1. slab model of the orthorhombic Pca21 ZrO2 (011) surface (free-standing, 10 cation layers), polar axis c, bare, faces named by its polarization as cut: r²SCAN+rVV10 (remark: not checked against measurements; the film left that phase as it relaxed, and what it became depends on the search) mean cation Bader charge in cation layer 7 (counted from the polarization's positive face) 2.67 e, mean cation Bader charge in cation layer 8 (counted from the polarization's positive face) 2.66 e, mean cation Bader charge in cation layer 9 (counted from the polarization's positive face) 2.64 e, mean cation Bader charge in cation layer 10 (counted from the polarization's positive face) 2.62 e
2. vacuum-separated Hf0.5Zr0.5O2 (110) slab containing 8 cation layers and constructed from the monoclinic structure (space group P21/c), Hf and Zr in alternate planes, with 3 × (O replaced by 2 F) on each face per 38 Å² cell: r²SCAN+rVV10 (remark: not checked against measurements) mean cation Bader charge in cation layer 7 (counted from the face with the higher vacuum level) 2.72 e, mean cation Bader charge in cation layer 8 (counted from the face with the higher vacuum level) 2.72 e